[DFT-PBE] ordered Hf0.5Zr0.5O2 [#115]: calculated largest energy gap near the Fermi level = 4.352 eV, calculated energy separation between the highest filled and lowest empty states = 4.352 eV
[DFT-PBE] monoclinic LaTaO4 [#14], (001) surface plane, 11.5 Å film: calculated bandgap energy = 3.94 eV
[DFT-PBEsol] Mo1 N1 [#194], W on the Mo site (W_Mo) (site 1 of 2), under -0.8% of biaxial strain in the (0001) plane, 1 in 16: energy of substitution = 0.19 eV
[PET-OMat-S (machine-learned potential)] TaNbC2 [P-6m2], (11-20) surface, 4.5 Å film: E_surf = 2.36 J m-2
[HSE06@PBE] Al1 As3 Ga2 [#44]: calculated lowest direct band-gap energy E_dir = 1.697 eV
[DFT-PBE] Ta7TiC8 [Pmmm]: electronic DOS in a window of about ±0.4 eV centered on the Fermi energy = 0.311 states/eV per atom
[DFT (LDA)] Cd1 O1 [#225], (001) surface plane, 14.1 Å film: electronic DOS in a window of about ±0.2 eV centered on the Fermi energy = 0.199 states/eV per atom
[SevenNet-0 (machine-learned potential)] Al2 Ga9 In1 N12 [#8]: bulk elastic modulus = 176 GPa
[DFT-PBE] C, substitutional Si atom (Si_C) in a sheet, 1.85% Si (remark: doubtful): electron work function = 4.22 eV
[DFT-PBE] LaNbO4 [I41/a], (001) surface, 8.8 Å film: ionization potential (IP) = 6.90 eV
[DFT-PBE] Ga3 In2 N8 Y3 [#8]: direction-averaged hole mass mh (harmonic mean) = 1.460 m₀
[DFT-PBE] Re1 S1 Te1 [#216], (001) surface plane, 15.3 Å film: E_surf = 0.49 J m-2
[DFT-PBEsol] PtNiSi2 [Pmn21]: unit-cell parameter a = 3.495 Å, lattice parameter b = 5.342 Å, lattice constant c = 5.762 Å, volumetric mass density = 9.570 g cm⁻³, mean nearest-neighbour distance = 2.345 Å, shortest interatomic distance = 2.342 Å
[DFT-PBE] Si1 Ti1, (100) thin film, about 7 Å thick, with Ta for the outermost Ti: electron work function = 4.00 eV
[DFT-PBEsol] TiAl2GaO6 [R3]: ΔEf = -2.72 eV per atom
[DFT-PBEsol] Cd2 Mg5 Se7 [#71] (remark: doubtful): direction-averaged hole mass mh (harmonic mean) = 0.862 m₀
[DFT (LDA)] Al1 Se1 [#12], 2D sheet, 1 layer: calculated bandgap energy = 1.47 eV
[DFT (r2SCAN)] 1T-NiTe2, (11-20) surface plane, 7.7 Å film: electronic DOS in a window of about ±0.2 eV centered on the Fermi energy = 0.612 states/eV per atom
[PET-MAD-S 1.6 (machine-learned potential)] C15 CaPt2 [Fd-3m], Hf substituting for Ca, 1 in 8: energy of substitution = 0.84 eV
[PET-OMAD-S (machine-learned potential)] rutile WO2 [#136], (001) surface plane, 5.4 Å film: E_surf = 1.53 J m-2
[HSE06@PBE] AgGaBr4 [C2/m], sheet, 2 layers: ionization potential (IP) = 6.99 eV
[PBEsol+D3(BJ)] chalcopyrite AgInS2, (110) surface plane, 4.1 Å film (remark: doubtful: it includes the strain energy of another functional's geometry): E_surf = 0.59 J m-2
[DFT (LDA)] Na1 S2 Y1 [#166], neutral vacancy on the Y sublattice (V_Y), 28-atom cell (remark: doubtful: the moment doesn't fit the electron count, so bands are partly filled on this k-mesh): total spin magnetic moment of the cell = 2.799 μ_B, maximum local spin moment = 0.395 μ_B
[DFT-PBEsol] Ge1 Se2 [#205], (110) surface plane, 4.8 Å film: ionization potential (IP) = 5.00 eV
[LDA+U] Hf1 O6 Pb2 Ti1 [#87]: average volume per atom = 12.7 Å³/atom
[DFT (LDA)] Heusler TiCo2Sn: magnetic moment = 0.44 Bohr magnetons per atom [expt.: saturation moment per atom = 0.49 μB (full Heusler)]
[DFT-PBE] Al1 Ga1 Se1 Te1, 2D sheet (remark: doubtful): ionization potential (IP) = 5.32 eV
[DFT (LDA)] PdIr3Si8 [Cmmm]: volumetric mass density = 8.323 g cm⁻³, mean nearest-neighbour distance = 2.440 Å, unit-cell parameter a = 8.014 Å, lattice parameter b = 11.32 Å, lattice constant c = 3.994 Å, average distance d_avg from Ir to the 8 nearest atoms = 2.443 Å
[HSE06@PBE] cubic Li3Sb, (110) surface plane, 4.6 Å film: calculated bandgap energy = 1.03 eV [expt.: bulk Li3Sb (β, Fm-3m): band gap = 1.25 eV]
[DFT-PBEsol] Ge1 Si3 Ti3 Zr1 [#6], Sb on the Si site (Sb_Si) (site 2 of 3), under +2.4% of biaxial strain in the (001) plane (on the ordered crystal's own axes), 16.7% Sb: electronic DOS in a window of about ±0.4 eV centered on the Fermi energy = 0.527 states/eV per atom
[DFT (LDA)] Fe2 Mn1 Ni1 [#123], (110) surface plane, 3.4 Å film: mean nearest-neighbour distance = 2.388 Å, slab thickness d between the centres of the outermost atoms = 1.940 Å, shortest interatomic distance = 2.363 Å
[vdW-DF-cx] portlandite CaH2O2, 2D sheet, 4 layers: cleaving energy = 0.55 J m-2